DFT results

* SiGe (F-43m) with Ga on 0.926% of the Ge sites (2.2×10²⁰ cm⁻³), ordered alloy, periodic array of neutral dopants, at the undoped r2SCAN lattice, no spin-orbit coupling: r2SCAN (remark: the same calculation in HSE06 missed its lab check) hole optical mass 0.290 m0, plasma energy E_p without background dielectric screening 1.02 eV
* Ga-doped SiGe (F-43m, 3.7×10²⁰ cm⁻³, 1.56% of Si sites substituted), periodically doped ordered alloy, neutral impurities, r2SCAN cell parameters from before doping, excluding SOC: r2SCAN (remark: the same calculation in HSE06 missed its lab check) hole optical mass 0.303 m0, plasma energy E_p without background dielectric screening 1.29 eV
* GaN (P63mc) with Zn on 2.78% of the Ga sites (1.2×10²¹ cm⁻³), periodic array of neutral dopants, at the undoped r2SCAN lattice, no spin-orbit coupling: TASK on r²SCAN geometries (remark: the same calculation in HSE06 missed its lab check; the mass is rough, as the band is strongly mixed) hole optical mass 1.48 m0, plasma energy E_p without background dielectric screening 1.07 eV
* 4H-SiC (P63mc) doped with boron to 1.0×10²¹ cm⁻³ (2.08% of the silicon sites), neutral dopants periodically arranged on hexagonal sites (4 C neighbors, symmetry 3m), undoped lattice constants from r2SCAN, SOC omitted: r2SCAN (remark: the same calculation in HSE06 missed its lab check; another form is close in energy, and other methods may prefer it) hole optical mass 1.09 m0, plasma energy E_p without background dielectric screening 1.13 eV
* tantalum-doped 2H-MoTe₂ (P63/mmc) at a doping level of 4.1×10²⁰ atoms/cm³ (3.12% Mo-site substitution), ordered uncharged dopants in a bulk layered crystal, r2SCAN+rVV10-optimized lattice of the undoped material, spin-orbit effects ignored: r²SCAN on r²SCAN+rVV10 geometries (remark: the same calculation in HSE06 missed its lab check; the sampled k-points may miss some valleys) hole optical mass 1.36 m0, plasma energy E_p without background dielectric screening 0.642 eV
* tantalum-doped 2H-MoS₂ (P63/mmc) at a doping level of 3.7×10²⁰ atoms/cm³ (2% Mo-site substitution), ordered uncharged dopants in a bulk layered crystal, r2SCAN+rVV10-optimized lattice of the undoped material, spin-orbit effects ignored: TASK on r²SCAN+rVV10 geometries (remark: the same calculation in HSE06 missed its lab check) hole optical mass 0.769 m0, plasma energy E_p without background dielectric screening 0.813 eV
* Ga-doped SiGe (F-43m, 8.7×10²⁰ cm⁻³, 3.7% of Si sites substituted), periodically doped ordered alloy, neutral impurities, r2SCAN cell parameters from before doping, excluding SOC: HSE06 on r²SCAN geometries (remark: this method missed its lab check) hole optical mass 0.325 m0, plasma energy E_p without background dielectric screening 1.92 eV
* cubic SiC (3C, F-43m) with 3.12% of the silicon atoms replaced by gallium (1.5×10²¹ cm⁻³), neutral dopants arranged periodically, fixed undoped r2SCAN cell, without spin-orbit interaction: TASK on r²SCAN geometries (remark: the same calculation in HSE06 missed its lab check) hole optical mass 0.705 m0, plasma energy E_p without background dielectric screening 1.72 eV